Calculated properties

With rMS-RPBEl, we obtain for the neutral Vac_Ir defect (next to 10 Ir and 2 Mo) in Ir7Mo (Fm-3m, No. 225) (32-atom cell, Ir-rich) (remark: doubtful: it includes the strain energy of another functional's geometry) a formation energy of 2.8 eV.
With GGA-PBEsol, we obtain for the neutral Vac_Nb defect (site 2 of 6) in Nb3Te5 (P1, No. 1) (32-atom cell, Te-rich) a formation energy of -1.3 eV.